| crystal | symmetry | system | functional | result | lab value |
|---|---|---|---|---|---|
| triclinic TiWO₅ | P1̄ | - | r²SCAN | calculated density 5.89 g/cm^3; decomposition energy (negative if stable) 19 meV atom⁻¹; cohesive energy Ec 6.56 eV/atom | - |
| β-manganese(IV) oxide | P4₂/mnm | - | r²SCAN | calculated density 5.25 g/cm^3; decomposition energy (negative if stable) -98 meV atom⁻¹; cohesive energy Ec 4.98 eV/atom | density 5 g/cm³ (pyrolusite (beta, rutile type), approximate value), cohesive energy 4.4716 eV per atom (tetragonal, 0 K) |
| orthorhombic Na₂CrN₂ | Ibam | - | PBEsol | calculated density 3.23 g/cm^3; decomposition energy (negative if stable) 29 meV atom⁻¹; total density of states (TDOS) at EF 0.65 per eV per atom | - |
| Ti3RuGa2Ge3 | P63/mcm | - | r²SCAN | calculated density 7.13 g/cm^3; decomposition energy (negative if stable) 311 meV atom⁻¹; cohesive energy Ec 4.47 eV/atom; total density of states (TDOS) at EF 0.71 per eV per atom | - |
| rhombohedral Zr₆TaNb₂C₂N₇ | R3̄m | - | r²SCAN | calculated density 8.17 g/cm^3; cohesive energy Ec 7.34 eV/atom; total density of states (TDOS) at EF 0.207 per eV per atom | - |
| triclinic ZnW₂O₅ | P1 | - | r²SCAN | calculated density 9.60 g/cm^3; decomposition energy (negative if stable) 71 meV atom⁻¹; cohesive energy Ec 5.89 eV/atom | - |
| triclinic ScMoO₂ | P1̄ | - | r²SCAN | calculated density 5.88 g/cm^3; decomposition energy (negative if stable) 124 meV atom⁻¹; cohesive energy Ec 6.52 eV/atom; total density of states (TDOS) at EF 0.14 per eV per atom | - |
| monoclinic Sb₂SiS₆ | C2/c | - | r2SCAN+rVV10 | calculated density 3.40 g/cm^3; decomposition energy (negative if stable) 1 meV atom⁻¹; cohesive energy Ec 3.63 eV/atom | - |
| tetragonal Mn₂FeS₃ | P4/nmm | - | r²SCAN | calculated density 4.16 g/cm^3; decomposition energy (negative if stable) 73 meV atom⁻¹; cohesive energy Ec 4.19 eV/atom; total density of states (TDOS) at EF 0.37 per eV per atom | - |
| A15 Nb₃Si | Pm3̄n | no spin | r²SCAN | calculated density 7.69 g/cm^3; cohesive energy Ec 6.40 eV/atom; total density of states (TDOS) at EF 1.301 per eV per atom | Nb3Si (Ni3P type): density 7.3 g/cm³ |
| Cu2TiO5 | P63/mmc | - | r²SCAN | calculated density 4.55 g/cm^3; decomposition energy (negative if stable) 332 meV atom⁻¹; cohesive energy Ec 4.64 eV/atom; total density of states (TDOS) at EF 0.50 per eV per atom | - |
| monoclinic CuBiSb₂ | C2/m | - | r2SCAN+rVV10 | calculated density 7.97 g/cm^3; decomposition energy (negative if stable) 35 meV atom⁻¹; cohesive energy Ec 3.04 eV/atom; total density of states (TDOS) at EF 0.28 per eV per atom | - |
| triclinic K₈MnGa₄Al₃O₁₆(OH)₄ | P1 | - | r²SCAN | calculated density 3.10 g/cm^3; decomposition energy (negative if stable) 29 meV atom⁻¹; cohesive energy Ec 4.50 eV/atom | - |
| CoPd3Se | P21 | - | r²SCAN | calculated density 9.97 g/cm^3; decomposition energy (negative if stable) 139 meV atom⁻¹; cohesive energy Ec 3.95 eV/atom; total density of states (TDOS) at EF 0.48 per eV per atom | - |
| triclinic In₂SnO₅ | P1 | - | r2SCAN+rVV10 | calculated density 7.20 g/cm^3; decomposition energy (negative if stable) 54 meV atom⁻¹; cohesive energy Ec 4.75 eV/atom | - |
| monoclinic IrPtSnSiSb | P2₁/c | - | r2SCAN+rVV10 | calculated density 11.08 g/cm^3; decomposition energy (negative if stable) 48 meV atom⁻¹; cohesive energy Ec 5.50 eV/atom; total density of states (TDOS) at EF 0.19 per eV per atom | - |